Relaxed structures from a DFT study of these cases:
- C on O's site with added H near the interface of amorphous Al2O3 on amorphous InGaZn4O7
- C on O's site near the interface of amorphous Al2O3 on amorphous InGaZn4O7

They can include metastable forms and reference structures, such as a clean host or a free molecule. Learned potentials proposed many of the starting structures, and made any amorphous part.

A periodic cell (Al52CGa11In11O154Zn44, charge +6), relaxed in r2SCAN:
273
Lattice="11 0 0 0 11 0 0 0 25.5228" pbc="T T T"
Al 3.745 1.352 0.054
Zn 3.691 4.425 0.103
Zn 0.673 1.362 0.224
O 5.656 3.974 0.198
O 8.628 7.701 0.193
Al 10.793 4.594 0.414
Zn 2.304 7.005 0.448
Zn 5.181 8.649 0.41
Zn 10.573 7.888 0.493
Ga 6.73 0.473 0.575
O 7.073 9.699 0.609
In 7.602 5.769 0.683
O 3.297 8.852 0.813
Zn 8.674 2.338 1.437
O 6.065 7.168 1.445
O 3.029 5.597 1.471
O 4.006 1.875 1.719
O 10.477 1.569 1.808
O 7.788 3.989 2.094
O 0.937 7.604 2.131
In 7.774 8.403 2.146
O 6.92 1.37 2.163
O 10.889 4.477 2.206
In 5.745 3.188 2.28
Zn 4.494 6.537 2.383
Zn 1.398 5.688 2.609
O 8.792 6.603 2.631
Zn 2.41 8.917 2.614
Zn 10.647 10.882 2.711
Ga 3.067 0.967 3.037
O 9.546 9.326 2.971
O 1.668 10.696 2.974
Zn 0.347 2.763 3.184
O 4.87 4.859 3.293
Zn 10.483 7.636 3.496
O 3.796 7.904 3.645
In 8.95 4.803 3.664
O 6.955 9.556 3.652
Zn 6.294 0.607 3.843
O 2.162 2.404 3.844
O 4.378 10.962 3.849
O 5.41 2.501 4.393
Zn 5.247 9.01 4.392
O 1.916 5.438 4.498
In 3.437 3.85 4.626
Ga 8.639 9.968 4.61
O 10.264 0.135 4.748
O 10.152 3.323 4.726
Zn 5.741 5.753 4.74
O 0.886 8.395 4.87
Zn 1.061 10.365 4.94
Zn 2.547 7.277 5.022
O 9.919 6.314 5.155
O 7.67 0.436 5.298
O 7.539 5.004 5.282
O 6.297 7.358 5.549
Zn 4.232 0.513 5.717
Zn 9.345 1.601 5.755
In 0.312 4.808 5.771
O 8.814 8.63 5.915
Ga 8.056 6.82 5.963
In 6.371 3.283 6.131
O 4.636 4.716 6.08
O 2.341 0.166 6.173
O 5.126 9.801 6.226
In 10.685 7.951 6.554
O 1.691 3.555 6.688
O 3.154 7.679 6.823
Zn 6.673 10.879 6.869
Zn 1.418 1.62 6.982
Zn 5.113 8.063 6.989
O 5.322 1.501 7.073
O 8.027 2.385 7.09
Zn 2.685 9.569 7.329
O 10.583 1.335 7.513
O 0.39 6.096 7.562
O 0.8 9.116 7.804
Zn 4.755 5.339 7.901
O 8.451 6.751 7.856
O 6.171 4.066 8.249
Zn 2.06 6.926 8.215
Zn 9.477 2.595 8.405
Zn 10.798 10.63 8.402
Zn 4.098 1.073 8.501
Ga 2.023 3.86 8.477
O 5.566 7.146 8.613
Zn 6.692 2.197 8.667
O 6.917 10.237 8.677
O 2.511 2.075 8.753
O 3.118 5.261 8.942
Zn 7.386 5.357 8.892
O 3.67 10.214 8.893
Zn 10.075 5.776 8.974
In 7.63 8.267 9.203
O 8.986 4.191 9.346
O 9.367 9.671 9.48
O 0.875 3.824 9.91
O 5.472 1.29 9.994
O 8.326 1.726 9.98
O 2.305 7.679 9.998
O 0.791 0.013 10.116
Zn 4.419 7.5 10.086
Zn 5.403 10.255 10.111
Ga 8.125 10.896 10.214
O 7.441 6.605 10.522
O 10.297 6.811 10.602
In 2.475 9.813 10.613
In 1.649 1.865 10.703
Zn 3.122 5.149 10.935
Ga 8.265 3.357 10.978
O 7.08 9.621 11.125
Zn 10.523 9.812 11.052
O 6.467 3.737 11.197
Ga 0.961 7.212 11.163
O 4.348 9.065 11.263
Ga 5.179 2.434 11.364
O 3.513 3.298 11.45
Zn 0.093 4.38 11.605
O 2.989 0.546 11.731
Zn 6.242 5.582 11.733
O 4.495 6.286 11.696
Zn 8.81 6.541 11.899
O 9.236 4.603 11.965
O 9.212 10.88 12.024
O 0.769 8.798 12.068
O 0.215 2.431 12.165
O 1.538 5.731 12.168
Ga 9.784 1.409 12.828
Zn 4.462 7.984 12.815
Zn 7.805 9.626 12.893
O 8.178 2.369 12.959
O 5.226 1.632 13.097
Al 3.659 0.672 13.335
Zn 3.247 3.359 13.308
O 7.272 5.78 13.454
Zn 8.593 4.292 13.804
Zn 10.866 8.527 13.818
Al 1.899 6.212 13.915
O 2.876 7.662 13.884
O 8.854 8.273 13.861
Ga 6.881 1.652 14.102
O 2.627 1.788 14.202
Zn 0.852 2.613 14.154
O 4.05 10.218 14.248
O 5.701 8.1 14.332
O 10.541 1.18 14.447
O 2.482 4.616 14.443
O 6.954 10.73 14.364
O 10.359 3.987 14.471
O 0.403 6.822 14.609
Al 6.223 6.451 14.685
O 1.144 9.781 14.736
O 6.351 3.484 14.818
Al 2.765 9.101 14.899
Al 5.548 9.75 15.214
O 5.035 5.207 15.315
C 5.323 3.953 15.353
Al 0.157 0.002 15.504
Al 8.293 8.019 15.545
O 7.849 1.595 15.791
O 4.441 3.176 15.944
O 9.61 10.167 15.992
O 7.139 6.751 16.139
Al 7.949 10.852 16.07
Al 10.485 3.938 16.161
Al 2.515 4.383 16.232
O 7.1 9.228 16.34
O 1.161 3.19 16.351
O 2.249 6.179 16.383
Al 0.467 6.861 16.38
O 3.536 8.899 16.471
O 5.429 0.131 16.607
O 9.616 7.611 16.603
O 8.848 3.791 16.929
O 0.664 0.534 17.048
Al 4.875 1.766 17.096
O 10.722 5.419 17.101
O 0.849 8.452 17.181
Al 10.238 9.111 17.278
Al 8.014 2.233 17.467
Al 1.551 1.889 17.576
Al 3.468 6.239 17.731
O 3.3 1.556 17.846
Al 6.601 7.282 17.831
Al 2.434 8.904 17.845
O 7.789 0.223 17.912
O 3.163 4.491 17.937
Al 9.114 5.328 17.871
O 6.248 2.561 18.028
Al 6.196 10.401 18.127
O 5.167 6.325 18.273
O 7.881 6.353 18.592
O 9.308 1.939 18.749
O 2.737 7.407 18.739
O 5.983 8.768 18.811
O 9.668 9.557 18.835
O 2.423 10.242 18.941
O 1.17 2.861 19.003
Al 9.207 0.24 19.362
O 5.247 0.28 19.389
Al 3.472 0.625 19.425
O 9.433 4.546 19.438
Al 10.442 3.084 19.505
Al 2.628 4.092 19.645
Al 5.846 3.077 19.705
O 4.027 2.879 20.085
O 6.581 4.635 20.094
O 1.264 5.305 20.063
Al 5.343 5.879 20.058
O 0.87 8.48 20.248
Al 10.141 8.559 20.206
Al 8.267 5.602 20.319
O 10.838 0.37 20.361
Al 2.104 7.061 20.389
O 9.349 7.081 20.491
Al 5.137 8.648 20.529
Al 1.335 10.234 20.516
O 3.73 5.461 20.551
O 7.958 10.952 20.607
O 2.552 0.533 20.931
O 3.434 8.347 21.021
Al 6.309 0.401 21.055
O 6.01 7.171 21.051
O 6.1 2.135 21.156
O 10.743 3.028 21.219
Al 0.731 4.487 21.547
O 5.477 9.95 21.63
O 9.665 9.252 21.737
Al 10.964 1.385 21.908
Al 4.444 2.607 21.91
O 2.344 3.789 22.018
O 8.509 5.578 22.116
O 1.967 6.599 22.144
Al 9.149 7.321 22.264
Al 8.553 10.517 22.319
Al 3.432 5.318 22.526
O 1.012 10.218 22.455
Al 2.507 0.359 22.728
O 9.391 1.137 22.653
O 4.183 1.111 22.794
O 4.865 4.094 22.792
Al 3.135 8.063 22.797
O 6.948 0.357 22.961
O 7.73 7.996 22.99
O 1.275 1.675 23.107
O 10.91 4.891 23.052
O 4.372 6.809 23.082
Al 6.111 7.233 23.092
O 10.577 7.53 23.304
O 7.677 3.395 23.425
Al 9.086 4.589 23.43
Al 5.188 10.524 23.425
Al 10.721 9.345 23.473
O 3.383 9.833 23.496
Al 8.015 1.685 23.619
Al 0.95 6.383 23.724
Al 1.826 3.304 23.86
Al 6.161 4.238 24.015
O 9.055 9.955 23.987
O 2.429 5.102 24.099
O 5.845 8.854 24.106
O 6.669 5.899 24.19
O 2.081 7.857 24.239
Al 7.796 8.871 24.606
O 3.26 2.769 24.74
Al 2.226 9.569 25.043
O 5.156 0.377 25.117
O 0.595 3.216 25.197
O 9.179 4.702 25.203
O 0.413 9.51 25.164
O 8.072 1.467 25.328
O 2.29 0.344 25.437
O 0.452 6.161 25.475

A periodic cell (Al52CGa11In11O154Zn44, charge +6), relaxed in HSE06:
273
Lattice="11 0 0 0 11 0 0 0 25.5228" pbc="T T T"
Al 3.752 1.35 0.036
Zn 3.704 4.427 0.086
Zn 0.681 1.375 0.195
O 5.663 3.965 0.182
O 8.637 7.714 0.185
Al 10.809 4.605 0.39
Zn 2.302 7.015 0.431
Zn 5.19 8.653 0.393
Zn 10.584 7.895 0.463
Ga 6.738 0.477 0.553
O 7.081 9.705 0.592
In 7.629 5.786 0.676
O 3.3 8.855 0.79
Zn 8.687 2.334 1.42
O 3.047 5.612 1.448
O 6.082 7.176 1.425
O 4.022 1.865 1.7
O 10.495 1.567 1.791
O 6.927 1.371 2.14
O 7.808 3.994 2.079
O 0.944 7.6 2.118
In 7.782 8.409 2.125
O 10.914 4.486 2.175
In 5.774 3.191 2.252
Zn 4.508 6.549 2.363
Zn 1.419 5.688 2.59
O 8.775 6.598 2.611
Zn 2.417 8.918 2.594
Zn 10.659 10.884 2.704
Ga 3.085 0.974 3.026
O 9.546 9.326 2.951
O 1.688 10.701 2.975
Zn 0.356 2.78 3.162
O 4.9 4.868 3.26
Zn 10.485 7.64 3.476
O 3.806 7.908 3.635
O 6.965 9.547 3.63
In 8.946 4.812 3.655
Zn 6.304 0.623 3.835
O 2.189 2.422 3.818
O 4.39 10.991 3.863
O 5.451 2.532 4.362
Zn 5.266 9.008 4.39
O 1.935 5.424 4.487
In 3.476 3.861 4.553
Ga 8.639 9.956 4.59
O 10.259 0.124 4.728
O 10.155 3.339 4.696
Zn 5.756 5.735 4.741
O 0.895 8.394 4.856
Zn 1.062 10.366 4.932
Zn 2.556 7.277 5.011
O 9.933 6.302 5.127
O 7.671 0.409 5.295
O 7.551 5.009 5.281
O 6.29 7.35 5.548
Zn 4.203 0.471 5.736
Zn 9.336 1.582 5.745
In 0.322 4.807 5.745
O 8.831 8.606 5.878
Ga 8.049 6.822 5.957
In 6.358 3.275 6.123
O 4.623 4.692 6.055
O 2.315 0.16 6.196
O 5.126 9.784 6.223
In 10.694 7.937 6.516
O 1.603 3.547 6.742
O 3.131 7.671 6.828
Zn 6.656 10.871 6.869
Zn 1.387 1.612 7.011
Zn 5.093 8.046 6.986
O 5.3 1.491 7.071
O 7.996 2.371 7.067
Zn 2.648 9.556 7.354
O 10.549 1.304 7.518
O 0.367 6.102 7.537
O 8.425 6.763 7.85
O 0.762 9.102 7.785
Zn 4.718 5.315 7.888
O 6.152 4.062 8.227
Zn 2.035 6.912 8.22
Zn 9.429 2.574 8.386
Zn 10.769 10.603 8.418
Zn 4.079 1.065 8.513
Ga 1.992 3.844 8.506
O 5.54 7.128 8.612
Zn 6.652 2.196 8.662
O 6.908 10.218 8.685
O 2.493 2.066 8.777
O 3.092 5.245 8.948
Zn 7.36 5.361 8.87
Zn 10.045 5.787 8.944
O 3.652 10.206 8.904
In 7.612 8.266 9.206
O 8.966 4.187 9.325
O 9.344 9.656 9.506
O 5.447 1.291 10.007
O 8.294 1.716 9.972
O 0.893 3.801 9.966
O 2.279 7.679 10.002
Zn 4.394 7.486 10.09
Zn 5.39 10.255 10.131
O 0.797 10.997 10.122
Ga 8.109 10.887 10.227
O 7.423 6.604 10.505
O 10.309 6.758 10.602
In 2.473 9.806 10.624
In 1.641 1.847 10.728
Ga 8.246 3.35 10.947
Zn 3.107 5.127 10.952
O 7.064 9.631 11.143
Zn 10.517 9.829 11.07
O 6.457 3.73 11.195
Ga 0.953 7.203 11.178
O 4.33 9.053 11.267
Ga 5.17 2.429 11.383
O 3.515 3.294 11.5
Zn 0.089 4.362 11.639
Zn 6.229 5.578 11.738
O 4.482 6.279 11.697
O 2.966 0.532 11.756
Zn 8.804 6.481 11.847
O 9.219 4.558 11.96
O 9.2 10.89 12.024
O 0.738 8.779 12.076
O 0.209 2.406 12.187
O 1.529 5.733 12.195
Ga 9.766 1.407 12.845
Zn 4.447 7.976 12.828
Zn 7.794 9.639 12.913
O 8.157 2.345 12.97
O 5.213 1.627 13.112
Al 3.646 0.672 13.353
Zn 3.268 3.362 13.366
O 7.275 5.802 13.445
Zn 8.561 4.264 13.799
Zn 10.856 8.529 13.841
Al 1.891 6.222 13.934
O 2.861 7.671 13.9
O 8.847 8.321 13.907
Ga 6.868 1.647 14.121
O 2.62 1.788 14.22
Zn 0.836 2.587 14.175
O 4.04 10.222 14.268
O 5.688 8.1 14.352
O 6.938 10.731 14.391
O 10.524 1.161 14.459
O 10.337 3.974 14.476
O 2.491 4.638 14.478
O 0.395 6.822 14.627
Al 6.242 6.46 14.696
O 6.387 3.495 14.788
O 1.135 9.783 14.758
Al 2.756 9.106 14.917
Al 5.534 9.749 15.237
O 5.08 5.193 15.332
C 5.372 3.945 15.36
Al 0.151 0.003 15.525
Al 8.295 8.046 15.572
O 7.828 1.595 15.816
O 4.523 3.154 15.951
O 9.601 10.183 16.027
O 7.152 6.766 16.15
Al 7.933 10.856 16.091
Al 10.464 3.941 16.162
Al 2.454 4.426 16.258
O 1.141 3.203 16.363
O 2.23 6.208 16.413
Al 0.445 6.879 16.395
O 7.09 9.233 16.371
O 3.532 8.906 16.482
O 5.433 0.126 16.631
O 9.619 7.63 16.623
O 8.847 3.781 16.949
O 0.68 0.55 17.05
Al 4.898 1.765 17.122
O 10.703 5.425 17.093
O 0.844 8.463 17.197
Al 10.238 9.125 17.297
Al 8.017 2.223 17.49
Al 1.564 1.9 17.582
Al 3.473 6.247 17.742
Al 6.609 7.284 17.841
O 7.793 0.226 17.932
O 3.312 1.562 17.858
O 3.161 4.5 17.929
Al 9.111 5.314 17.885
Al 2.431 8.906 17.852
O 6.263 2.556 18.058
Al 6.205 10.395 18.139
O 5.171 6.334 18.279
O 7.885 6.347 18.598
O 2.746 7.416 18.746
O 9.316 1.938 18.762
O 5.995 8.765 18.825
O 9.677 9.565 18.855
O 2.422 10.244 18.944
O 1.18 2.871 19.006
Al 9.214 0.244 19.377
O 5.25 0.276 19.395
Al 3.479 0.612 19.423
Al 10.452 3.083 19.511
O 9.443 4.546 19.451
Al 2.641 4.099 19.648
Al 5.854 3.086 19.721
O 4.043 2.903 20.089
O 6.588 4.643 20.101
O 1.279 5.307 20.063
Al 5.352 5.886 20.061
Al 10.156 8.564 20.215
Al 8.275 5.609 20.324
O 0.884 8.486 20.259
O 10.846 0.376 20.362
Al 2.123 7.064 20.391
O 3.738 5.473 20.544
O 9.352 7.091 20.492
Al 5.154 8.649 20.535
Al 1.339 10.242 20.518
O 7.964 10.959 20.614
O 2.56 0.536 20.927
O 3.454 8.345 21.02
Al 6.315 0.407 21.06
O 6.022 7.173 21.055
O 6.101 2.138 21.163
O 10.761 3.026 21.22
Al 0.747 4.485 21.541
O 5.488 9.955 21.63
O 9.672 9.26 21.739
Al 10.979 1.38 21.908
Al 4.443 2.614 21.909
O 2.362 3.792 22.008
O 8.518 5.587 22.114
O 1.984 6.599 22.137
Al 9.156 7.326 22.262
Al 8.563 10.526 22.318
O 1.011 10.242 22.449
Al 3.442 5.321 22.519
Al 2.515 0.367 22.724
O 9.403 1.142 22.651
O 4.188 1.115 22.788
O 4.874 4.097 22.792
Al 3.154 8.062 22.788
O 6.958 0.364 22.956
O 10.919 4.9 23.035
O 7.74 7.997 22.991
O 1.288 1.685 23.099
O 4.386 6.807 23.079
Al 6.124 7.233 23.09
O 10.589 7.536 23.288
O 7.694 3.404 23.42
Al 9.099 4.6 23.422
Al 5.192 10.526 23.415
Al 10.729 9.35 23.458
O 3.39 9.835 23.479
Al 8.024 1.693 23.605
Al 0.962 6.388 23.704
Al 1.838 3.312 23.847
Al 6.177 4.242 24.01
O 9.063 9.96 23.98
O 2.438 5.104 24.085
O 5.852 8.857 24.091
O 6.681 5.901 24.191
O 2.091 7.863 24.217
Al 7.803 8.877 24.596
O 3.258 2.769 24.736
Al 2.235 9.573 25.019
O 5.163 0.376 25.103
O 0.425 9.512 25.142
O 0.598 3.227 25.171
O 9.193 4.718 25.19
O 8.074 1.474 25.31
O 2.297 0.345 25.411
O 0.464 6.17 25.451

A periodic cell (Al52CGa11In11O154Zn44, charge +4), relaxed in HSE06:
273
Lattice="11 0 0 0 11 0 0 0 25.5228" pbc="T T T"
Zn 3.591 4.425 0.02
Zn 0.584 1.388 0.142
O 5.548 3.937 0.154
O 8.576 7.768 0.186
Al 10.71 4.615 0.343
Zn 2.254 7.014 0.391
Zn 10.53 7.916 0.396
Zn 5.115 8.679 0.372
Ga 6.664 0.51 0.499
O 7.007 9.738 0.585
In 7.583 5.84 0.65
O 3.227 8.878 0.777
Zn 8.641 2.327 1.377
O 3.008 5.62 1.418
O 6.038 7.217 1.412
O 3.967 1.893 1.663
O 10.446 1.572 1.788
O 7.781 4.003 2.034
O 6.894 1.375 2.105
O 10.861 4.492 2.134
O 0.897 7.604 2.089
In 7.746 8.455 2.117
In 5.746 3.199 2.212
Zn 4.484 6.531 2.335
Zn 1.377 5.697 2.552
O 8.705 6.616 2.596
Zn 2.38 8.899 2.596
Zn 10.659 10.9 2.715
Ga 3.069 0.97 2.99
O 9.529 9.354 2.972
O 1.67 10.703 2.978
Zn 0.337 2.788 3.135
O 4.912 4.876 3.256
Zn 10.469 7.655 3.455
In 8.947 4.808 3.607
O 3.803 7.896 3.605
O 6.96 9.567 3.663
Zn 6.32 0.618 3.815
O 2.177 2.423 3.796
O 4.392 10.997 3.811
O 5.492 2.517 4.338
O 1.953 5.433 4.437
Zn 5.256 8.962 4.397
In 3.478 3.856 4.516
Ga 8.654 9.982 4.618
O 10.192 3.377 4.681
O 10.275 0.154 4.763
Zn 5.78 5.722 4.775
O 0.969 8.405 4.814
O 9.958 6.333 5.047
Zn 2.625 7.264 5.038
Zn 1.087 10.373 4.952
O 7.582 4.983 5.262
O 7.656 0.401 5.359
O 6.371 7.354 5.545
Zn 4.24 0.492 5.676
In 0.369 4.821 5.709
Zn 9.377 1.544 5.87
Ga 8.147 6.834 5.872
O 8.917 8.64 5.893
O 4.625 4.647 6.015
In 6.409 3.214 6.117
O 2.367 0.194 6.172
O 4.98 9.694 6.201
In 10.806 7.96 6.493
O 1.684 3.553 6.722
O 3.247 7.616 6.842
Zn 1.431 1.643 6.918
Zn 6.58 10.724 6.85
O 5.356 1.419 7.022
O 8.151 2.448 7.128
Zn 5.277 8.008 7.135
Zn 2.845 9.548 7.294
O 0.483 6.143 7.432
O 10.652 1.378 7.593
O 8.599 6.749 7.742
O 0.866 9.203 7.702
Zn 4.588 5.106 7.881
O 6.122 3.947 8.17
Zn 2.187 6.865 8.24
Zn 4.144 1.171 8.521
Zn 9.631 2.76 8.515
Ga 1.851 3.805 8.544
O 5.602 6.701 8.535
O 6.77 9.675 8.454
Zn 0.019 10.704 8.497
Zn 7.23 5.49 8.612
Zn 6.87 2.213 8.656
O 2.487 2.103 8.926
Zn 10.172 5.659 8.881
O 3.821 10.27 8.858
O 3.024 5.119 9.043
In 8.223 8.376 9.037
O 8.7 4.402 9.312
O 0.314 3.968 9.517
O 9.464 9.972 9.61
O 5.614 1.349 9.904
O 2.322 7.62 9.997
Zn 5.632 10.202 10.007
O 8.517 1.921 10.095
O 1.124 10.848 10.191
O 10.323 6.919 10.363
Zn 5.532 7.256 10.377
O 7.496 7.191 10.582
In 2.837 9.566 10.552
Ga 8.456 0.178 10.659
In 1.99 1.619 10.912
Ga 8.287 3.61 10.947
Zn 3.415 5.206 10.968
Ga 0.964 7.154 11.084
O 4.709 8.817 11.191
Zn 10.794 9.855 11.173
Ga 5.333 2.358 11.378
O 3.629 3.2 11.435
O 7.056 10.335 11.378
O 6.539 3.761 11.457
Zn 0.207 4.3 11.481
O 3.358 0.282 11.736
Zn 8.935 6.77 11.777
O 4.832 6.129 11.917
O 9.339 4.772 11.973
O 0.481 2.451 12.116
O 1.63 5.66 12.06
O 0.76 8.595 12.157
O 9.564 10.967 12.156
Zn 6.236 5.181 12.751
Ga 10.055 1.519 12.934
Zn 4.711 7.915 12.937
Zn 7.563 9.385 12.921
O 5.506 1.476 13.088
O 8.414 2.422 13.071
Zn 3.432 3.362 13.34
Al 3.937 0.548 13.355
O 8.829 7.93 13.494
Zn 9.039 4.31 13.849
Al 2.018 6.181 13.808
O 3.03 7.623 13.849
Zn 10.777 8.386 13.846
Ga 7.131 1.522 14.044
O 2.839 1.689 14.037
O 5.215 3.93 14.1
O 6.272 8.353 14.144
O 7.529 5.519 14.249
O 4.169 10.083 14.31
Zn 1.136 2.472 14.378
O 10.75 1.126 14.525
O 2.649 4.665 14.451
O 10.672 3.871 14.575
O 0.536 6.739 14.568
O 7.165 10.719 14.557
O 1.085 9.648 14.718
Al 7.669 7.363 14.934
Al 2.741 9.047 14.882
C 5.344 3.847 15.342
Al 5.689 9.79 15.287
Al 0.165 10.854 15.603
O 7.762 1.807 15.84
Al 6.817 5.039 15.878
O 4.436 3.172 15.993
O 9.538 10.146 16.001
Al 7.997 0.028 16.17
O 6.425 6.672 16.182
O 1.468 3.168 16.342
Al 10.776 3.85 16.288
Al 2.743 4.371 16.251
Al 0.684 6.723 16.311
O 8.948 7.386 16.32
O 2.376 6.145 16.395
O 3.18 8.853 16.529
O 5.386 0.251 16.572
O 6.637 9.14 16.693
O 8.076 4.386 16.828
O 0.872 0.452 17.016
O 10.658 5.471 16.973
O 0.432 8.278 17.137
Al 9.715 8.784 17.124
Al 4.889 1.798 17.265
O 9.995 2.777 17.355
Al 8.121 2.614 17.517
Al 1.538 1.891 17.636
Al 8.988 5.722 17.666
Al 6.399 7.548 17.796
Al 2.036 8.907 17.833
O 7.734 0.153 17.907
O 3.281 1.573 17.937
Al 3.402 6.31 17.865
O 3.225 4.541 18.001
O 6.232 2.669 18.071
Al 6.105 10.355 18.058
O 5.045 6.499 18.42
O 7.749 6.647 18.582
O 2.443 7.421 18.713
O 9.486 9.485 18.728
O 1.149 2.912 19.022
O 5.781 8.873 18.989
O 2.281 10.201 18.955
O 8.753 2.04 19.19
Al 10.233 3.137 19.214
O 9.321 4.721 19.17
Al 8.975 0.248 19.329
O 5.19 0.37 19.32
Al 3.395 0.516 19.388
Al 5.867 3.139 19.747
Al 2.584 4.105 19.679
O 1.203 5.367 20.03
O 4.046 3.011 20.139
O 6.543 4.733 20.096
Al 5.282 5.953 20.118
Al 10.018 8.624 20.149
Al 8.214 5.686 20.194
O 0.739 8.528 20.23
O 10.694 0.353 20.286
Al 1.951 7.101 20.39
O 9.329 7.106 20.477
Al 1.215 10.257 20.507
O 3.659 5.537 20.596
Al 5.002 8.682 20.586
O 7.809 10.808 20.609
O 2.471 0.544 20.888
Al 6.204 0.407 20.973
O 10.554 3.113 21.013
O 3.304 8.367 21.018
O 6.061 2.143 21.186
O 5.894 7.235 21.163
Al 0.579 4.489 21.421
O 5.285 10.05 21.619
Al 10.781 1.504 21.732
O 9.582 9.263 21.729
Al 4.408 2.631 21.893
O 2.202 3.842 21.95
O 8.425 5.612 22.04
O 1.858 6.658 22.139
Al 9.068 7.347 22.227
Al 8.45 10.525 22.294
O 0.956 10.194 22.42
Al 3.321 5.359 22.484
O 9.264 1.174 22.559
Al 2.381 0.4 22.672
O 4.045 1.171 22.805
O 4.759 4.117 22.809
Al 3.021 8.09 22.783
O 6.852 0.362 22.961
O 1.105 1.713 22.97
O 10.819 4.886 22.977
O 7.663 7.998 23.008
O 4.256 6.841 23.126
Al 6.013 7.265 23.085
O 10.477 7.544 23.304
O 7.587 3.438 23.397
Al 8.992 4.63 23.353
Al 10.642 9.368 23.415
Al 5.081 10.576 23.392
Al 7.906 1.719 23.541
O 3.288 9.868 23.487
Al 0.854 6.39 23.672
Al 1.676 3.337 23.752
Al 6.079 4.271 24.001
O 8.982 9.996 23.959
O 2.314 5.116 24.051
O 5.77 8.9 24.075
O 6.575 5.929 24.202
O 1.975 7.889 24.227
Al 7.725 8.912 24.576
O 3.063 2.781 24.714
Al 2.148 9.6 25.006
O 5.073 0.418 25.086
O 0.442 3.223 25.101
O 9.102 4.773 25.132
O 0.332 9.559 25.117
O 8 1.508 25.257
O 2.203 0.369 25.416
O 0.384 6.173 25.433
Al 3.653 1.388 25.515
